Crystal & Space group & Case & Functional & Remark & Result \\
\hline
tetragonal Mg₃Au₄Co & I4/mmm & - & SevenNet-l3i5 (machine-learned potential) & - & lowest ω_opt(Γ) (< 0 if imaginary) 28.41 cm^-1 \\
tetragonal Ru₂MoNb₃ & P4/mmm & - & BEEF-vdW & - & lowest ω_opt(Γ) (< 0 if imaginary) 88.91 cm^-1 \\
C7H11NO4 & P21 & at 1 GPa & rVV10 & - & lowest ω_opt(Γ) (< 0 if imaginary) 39.11 cm^-1 \\
Ta4V3CrFe4 & P2/m & - & DFT-PBEsol & - & lowest ω_opt(Γ) (< 0 if imaginary) 84.32 cm^-1 \\
tetragonal NiPdZr₄ & I422 & - & EAM (force field) & - & lowest ω_opt(Γ) (< 0 if imaginary) 75.66 cm^-1 \\
rhombohedral InB₄NP₄ & R3m & - & MACE-MPA-0 (machine-learned potential) & - & lowest ω_opt(Γ) (< 0 if imaginary) 37.76 cm^-1 \\
cubic methane & I4̄3m & external pressure of 0.5 GPa & rVV10 & doubtful: two programs disagree under rVV10 & lowest ω_opt(Γ) (< 0 if imaginary) 175.9 cm^-1 \\
monoclinic Cd₆S₂SeTe₃ & Cm & - & Stillinger-Weber (force field) & - & lowest ω_opt(Γ) (< 0 if imaginary) 57.06 cm^-1 \\
tetragonal MgAt₂ & I4̄2d & - & PET-MAD-S 1.6 (machine-learned potential) & doubtful: it relaxed to a cell whose proportions differ from the given one's by over 8% & lowest ω_opt(Γ) (< 0 if imaginary) 28.87 cm^-1 \\
orthorhombic Ru₂Co₂Hf₃Si₅ & Pmm2 & - & MACE-MPA-0 (machine-learned potential) & - & lowest ω_opt(Γ) (< 0 if imaginary) 71.72 cm^-1 \\
trigonal Al₄In₂PSb₅ & P3m1 & - & PET-MAD-S 1.6 (machine-learned potential) & - & lowest ω_opt(Γ) (< 0 if imaginary) 25.72 cm^-1 \\
rhombohedral Ac₂SH₄ & R3̄m & - & DFT-PBEsol & - & lowest ω_opt(Γ) (< 0 if imaginary) 65.25 cm^-1; orientationally averaged electronic relative permittivity εr,∞ 6.424; static refractive index n(0) averaged over directions 2.534; Δn (ne − no) -0.058 \\
orthorhombic Ni₃SrB & Imma & - & hybrid DFT (HSE06) & - & lowest ω_opt(Γ) (< 0 if imaginary) 112.9 cm^-1 \\
tetragonal Cu₂AgFe & I4̄m2 & - & DFT-PBEsol & - & lowest ω_opt(Γ) (< 0 if imaginary) 142.5 cm^-1 \\
triclinic C₆H₂B₂Cl₂O₄ & P1̄ & external pressure of 2 GPa & HSE06+D3 & - & lowest ω_opt(Γ) (< 0 if imaginary) 72.51 cm^-1 \\
trigonal PbSi₃CGe₃ & P3m1 & - & PET-OMAD-S (machine-learned potential) & - & lowest ω_opt(Γ) (< 0 if imaginary) 48.18 cm^-1 \\